First-principles data

With TASK, we obtain for a Si dangling bond (backed by two O and one Si) with Al in place of the Si near the interface of SiO2 on Si(001) (model 2) (z = 0.9 Å into amorphous SiO2, with z = 0 at interface 1) (remark: one site in one model; a metastable level in HSE06; the defect moves or rebonds away from this site; the carrier is trapped on other atoms nearby; the same calculation in HSE06 missed its lab check) an ε(0/-1) − E_VBM, Si of 0.54 eV.